Calculated properties

Compound & Space group & Theory & Remark & Result & expt. \\
\hline
monoclinic yttrium nickel oxide YNiO3 & No. 12 & r2SCAN+U & - & largest local moment 1.44 μ_B; magnetization 0.22 T; absolute value of the spin polarization at EF 100 %; energy advantage of parallel spin alignment over the best alternative arrangement 30 meV per magnetic atom & YNiO3 (monoclinic perovskite, P21/c): ordered moment 1.4 μB (for Ni, Ni2+ site of charge-disproportionated structure) \\
monoclinic MnFeTeO6 & No. 7 & r2SCAN+U & - & largest local moment 3.97 μ_B; magnetization 0.12 T; energy advantage of parallel spin alignment over the best alternative arrangement -49.7 meV per magnetic atom & - \\
K2Co2O5 & Aea2 & r2SCAN+U & - & largest local moment 2.81 μ_B; magnetization 0.00 T; energy advantage of parallel spin alignment over the best alternative arrangement -403 meV per magnetic atom & - \\
rhombohedral lithium copper iron oxide LiCuFe4O8 & No. 160 & DFT-r2SCAN & - & largest local moment 3.85 μ_B; magnetization 0.97 T; absolute value of the spin polarization at EF 19 %; energy advantage of parallel spin alignment over the best alternative arrangement -183 meV per magnetic atom & - \\
cubic zinc chromium selenide ZnCr2Se4 & No. 227 & DFT-r2SCAN & - & largest local moment 2.92 μ_B & ordered moment 3 μB (for Cr, 4.2 K) \\
monoclinic MgCr2O2Cl4 & No. 14 & r2SCAN+rVV10 & the magnetic order is undecided & largest local moment 2.42 μ_B; magnetization 0.42 T; energy advantage of parallel spin alignment over the best alternative arrangement 0.0 meV per magnetic atom & - \\
NbMoO2F4 & P-1 & r2SCAN+U & - & largest local moment 1.75 μ_B; magnetization 0.00 T; energy advantage of parallel spin alignment over the best alternative arrangement -13.3 meV per magnetic atom & - \\
cubic barium yttrium tungsten oxide Ba2YWO6 & No. 225 & DFT-r2SCAN & the magnetic order is undecided & largest local moment 0.25 μ_B; magnetization 0.00 T; absolute value of the spin polarization at EF 0.0 %; energy advantage of parallel spin alignment over the best alternative arrangement -10 meV per magnetic atom & - \\
tetragonal manganese iron arsenide Mn2Fe5As4 & No. 99 & DFT-r2SCAN & - & largest local moment 3.81 μ_B; magnetization 0.00 T; absolute value of the spin polarization at EF 0.0 %; energy advantage of parallel spin alignment over the best alternative arrangement -53 meV per magnetic atom & - \\
monoclinic cesium cobalt oxide Cs2CoO3 & No. 12 & DFT-r2SCAN & - & largest local moment 2.72 μ_B; magnetization 0.00 T; energy advantage of parallel spin alignment over the best alternative arrangement -145 meV per magnetic atom & - \\
SrPbFeOsO6 & P1 & DFT-r2SCAN & - & largest local moment 3.82 μ_B; magnetization 0.00 T & - \\
VMo2S4 & C2/m & DFT-PBE & - & largest local moment 1.67 μ_B; magnetization 0.00 T; absolute value of the spin polarization at EF 0.0 % & - \\
WMoCl6 & Fm-3m & r2SCAN+rVV10 & - & largest local moment 1.86 μ_B; magnetization 0.00 T & - \\
tetragonal sodium bismuth copper oxide NaBiCu2O4 & No. 129 & DFT-r2SCAN & - & largest local moment 0.53 μ_B; magnetization 0.00 T; energy advantage of parallel spin alignment over the best alternative arrangement -101 meV per magnetic atom & - \\
tetragonal BaCu2O2F2 & No. 80 & DFT-r2SCAN & - & largest local moment 0.54 μ_B; magnetization 0.00 T; energy advantage of parallel spin alignment over the best alternative arrangement -77 meV per magnetic atom & - \\
rhombohedral iron vanadium oxide Fe3VO6 & No. 146 & r2SCAN+U & - & largest local moment 3.90 μ_B; magnetization 0.34 T; energy advantage of parallel spin alignment over the best alternative arrangement -212 meV per magnetic atom & - \\